First-principles data

We ran DFT (PBE) on Gd₂Co₂AlAs (space group P4mm) and found that its magnetization M is 2.32 Bohr magnetons per atom.
We ran RPBE on Al8P3As5 (space group R3m) and found that its electron effective mass is 0.36 m_e.
When a two-dimensional structure of MgZnCl₄ is calculated with PBE+D3, the ionization potential is 8.02 eV.
We ran PET-OMAD-S (machine-learned potential) on ZrAs (space group Fm3̄m) ((001) plane strained biaxially by +0.5%) and found that its energy difference ΔE with respect to the unstrained lattice is 0.954 meV atom⁻¹ and its average in-plane stress (σ_xx + σ_yy)/2 (tensile > 0) is 1.552 GPa.